{"compound": "monoclinic Rb3YO3", "space_group": "C2/m, monoclinic", "method": "r2SCAN+rVV10", "E_f [eV atom⁻¹]": -2.12}
{"compound": "CdS2O7", "space_group": "C2", "method": "DFT-r2SCAN", "electronic dielectric permittivity εel (r2SCAN meta-GGA)": 2.50}
{"compound": "cubic BaSrCeSnO6", "space_group": "F-43m, cubic", "method": "DFT-r2SCAN", "computed smallest valence-to-conduction band separation at the same k-point [eV]": 2.71}
{"compound": "monoclinic Cs2AgNiF6", "space_group": "C2/m, monoclinic", "method": "r2SCAN+U", "highest magnetic moment on any atom [Bohr magnetons]": 1.74, "Js [T]": 0.07, "energy by which FM order is favored over the best competing order [meV per magnetic atom]": -6}